Computed values

Compound	Space group	System	Functional	Remark	Result
cubic CaF2	-	V_{Ca}-mediated Sc_{Ca} diffusion, path: the lowest for long-range travel, charge -1	PBEsol	not checked against measurements	lowest principal component of the activation elastic dipole tensor, transition state minus the orientation average of the ground state (positive if the crystal expands) 6.5 eV; second-largest eigenvalue of the migration dipole tensor P_sad − ⟨Pgs⟩, ground state averaged over its orientations, positive sign for dilation 13.3 eV; maximum eigenvalue of the elastic dipole difference P_saddle − ⟨Pgs⟩, with ⟨ ⟩ the average over orientations (positive = expansive) 14.4 eV
reaction Rh(CH2CHCHCH2)(Cp)* → Rh(CH2CHCCH2)(Cp)* + H* on Rh(211) precovered with 7.9 NH per nm²	-	slab cell with a surface area of 1.78 nm²	rev-vdW-DF2	this method missed its lab check on clean surfaces' barriers; it binds differently on the clean surface	ΔETS relative to the clean surface (gas-phase reference for both) 2.64 eV
a-In–Ga–Zn–O with cation ratio In:Ga:Zn = 1:4:1	-	O atom (bonded to 2 Ga and 1 Zn; 3.55 Å from the defect) at interstitial H (charge -1; as a hydroxyl; nearest metals Zn at 2.4 Å, Ga at 2.4 Å, Ga at 2.4 Å, Ga at 2.5 Å and Ga at 2.7 Å)	LAK on r2SCAN geometries	such values missed their lab check; a learned potential made the glass; metals trap two of the electrons, and in HSE06 such forms are almost never as stable as charge +1; includes a lasting rearrangement of the glass	¹⁷O QCC (C_Q) 3.91 MHz
amorphous H12Si108 (a-Si:H, 10 at.% H)	-	reaction Si-H + HBr → Si-Br + H2 of one molecule with one Si-H bond, at one 1.5 Å bond picked as typical, with the attacked Si bonded to H at 1.50, Si at 2.33, Si at 2.35 and Si at 2.48 Å, and the leaving H to 1 Si, with the molecule beside it, before it reacts	r2SCAN+rVV10	a learned potential made the glass	partial charge of the attacked silicon from Bader analysis 0.33 e; Bader charge on the leaving H atom -0.56 e; QTAIM charge of the molecule's Br atom -0.34 e; Bader charge on the transferred H atom 0.22 e
H2 adsorbed on (112)-oriented, Si-terminated tetragonal WSi2 after prior adsorption of 8.0 Cl atoms/nm²	-	slab cell with a surface area of 1.24 nm²	rev-vdW-DF2	this method missed its lab check on clean surfaces; the surface itself rearranges; the layer has a lower arrangement that the search missed; may include a further rebuilding of the surface	adsorption energy, with more negative values meaning stronger binding -0.07 eV; adsorption energy penalty vs. the clean surface (positive = weaker binding) 0.00 eV
wurtzite AlN	P63mc	Ca on Al's site next to a vacancy of N, charge +1, spin 1/2, about Cs symmetry, nucleus: N with 4 Al at 1.82 to 1.90 Å, 1.82 Å from the atom with the most spin, mean of 2 alike	r2SCAN on HSE06 geometries	-	¹⁴N quadrupole coupling constant e²qQ/h 0.19 MHz; local spin population from Voronoi analysis 0.034 electrons
amorphous In-Zn-O with In:Zn = 1:3	-	Zn atom (bonded to 4 O; 2.33 Å from the defect) at interstitial H (charge +1; as a hydroxyl; nearest metals Zn at 2.3 Å, Zn at 2.5 Å, Zn at 2.5 Å, Zn at 2.5 Å and In at 2.6 Å)	r2SCAN	such values missed their lab check; a learned potential made the glass	⁶⁷Zn quadrupolar coupling constant C_Q 18.7 MHz; asymmetry ηQ of the quadrupole coupling tensor 0.69
HfSiO4	I4_1/amd, #141	nitrogen–boron complex (N_{O}–B_{Si}), charge -1, spin 1/2, about Cs symmetry, nucleus: Hf with 7 O at 2.11 to 2.36 Å and 1 N at 2.24 Å, 2.24 Å from the atom with the most spin	DD-PBE0 on HSE06 geometries	the isotropic part lacks core polarization	isotropic hyperfine coupling constant of ¹⁷⁷Hf -21.0 MHz; dipolar ¹⁷⁷Hf hyperfine coupling constant T (A∥ = a_iso + 2T) -0.57 MHz